DFT results

Compound	Space group	Case	Functional	Remark	Result
HfTa$_3$Si$_4$	Pm, #6	-	PBE	-	DOS within ~0.2 eV of E$_F$ 0.495 states/eV per atom
Co3Pd	P-6m2	-	r²SCAN	-	DOS within ~0.2 eV of E$_F$ 0.799 states/eV per atom; mean Fermi velocity ⟨v$_F$⟩ 3.536 10⁵ m/s; spin polarization near the Fermi level -65.70 %; maximum local spin moment 2.011 μB
MoRu	P$\bar{6}$m2, #187	-1% uniaxial strain along [11-20]	PBEsol	-	DOS within ~0.2 eV of E$_F$ 0.883 states/eV per atom; mean Fermi velocity ⟨v$_F$⟩ 5.151 10⁵ m/s; E(ε) − E(0) 1.401 meV/atom; uniaxial stress (tension positive) -3.317 GPa
AgGeF$_6$	P$\bar{1}$, #2	on the lattice of AgSnF6	LDA	doubtful	DOS within ~0.2 eV of E$_F$ 1.008 states/eV per atom
CoV$_2$RuO$_6$	R3, #146	+1% biaxial strain in the (0001) plane	PBEsol	-	DOS within ~0.2 eV of E$_F$ 0.517 states/eV per atom; spin polarization near the Fermi level 99.24 %; maximum local spin moment 1.015 μB; E(ε) − E(0) 1.107 meV/atom; mean biaxial stress (tension positive) 1.928 GPa
GeSiCSn	Pmm2	-	PBEsol	-	DOS within ~0.2 eV of E$_F$ 0.289 states/eV per atom; mean Fermi velocity ⟨v$_F$⟩ 8.149 10⁵ m/s
TiTaSi$_2$	Pmm2, #25	-	r²SCAN	-	DOS within ~0.2 eV of E$_F$ 0.498 states/eV per atom; mean Fermi velocity ⟨v$_F$⟩ 5.390 10⁵ m/s
ReAg	Cmmm	-	r²SCAN	-	DOS within ~0.2 eV of E$_F$ 0.762 states/eV per atom; mean Fermi velocity ⟨v$_F$⟩ 5.478 10⁵ m/s